1. Ag4SiCS6 [Pm]: OFR2 strong-absorption onset (α = 10 μm⁻¹) 2.143 eV, power reflection coefficient at 589 nm 31.21 %, refractive index at 589 nm 3.485, imaginary part of the refractive index at 589 nm 0.386, refractive index at 193 nm 1.771, imaginary part of the refractive index at 193 nm 1.426
2. europium silicide EuSi2 [I41/amd, tetragonal]: HSE06 calculated band-gap energy 0.00 eV
3. lithium molybdenum oxide Li2MoO4 [Fd-3m, cubic]: PBEsol+U calculated minimum direct band gap 4.262 eV
4. Nb-Sn compound Nb4Sn3 [I4/mmm, tetragonal]: PET-OMat-S (machine-learned potential) bulk elastic modulus 132 GPa
5. ScIrPdB2 [I-4m2]: LDA density of states N(E) averaged over approximately E_F ± 0.2 eV 0.320 states/eV per atom
6. Fe-Co-Pt compound FeCoPt5 [R3m, rhombohedral], +1.5% uniaxial deformation along [0001], cell otherwise fixed: SevenNet-l3i5 (machine-learned potential) strain energy per atom 2.263 meV per atom, stress along the uniaxial loading direction (positive for tension) 3.201 GPa
7. VMoS2Se2 [R3m], -1.6% biaxial strain in the (0001) plane: PBEsol+DMFT calculated band-gap energy 0.00 eV
8. lanthanum zirconium silicide LaZr7Si8 [Cm, monoclinic]: r2SCAN average distance from the La site to its 7 nearest neighbors 2.925 Å
9. PbSn2S3 [P-3m1], -1.5% uniaxial strain along [1-100]: HSE06 calculated band-gap energy 0.00 eV
10. Tl3AsS3 [R3m], +1.6% biaxial strain in the (0001) plane, other dimensions held: LAK strain energy per atom 1.607 meV per atom, mean in-plane stress (negative in compression) 0.602 GPa
11. GeO [Pmma]: mBEEF (remark: doubtful: it includes the strain energy of another functional's geometry) formation energy from the elements -1.15 eV atom⁻¹; vs measured: GeO (phase not stated): formation enthalpy = -261.9 kJ/mol (298 K)
12. Cd5Se4Te [I4/mmm, tetragonal], using the Sn5Se4Te cell parameters: PBEsol density of states N(E) averaged over approximately E_F ± 0.2 eV 0.421 states/eV per atom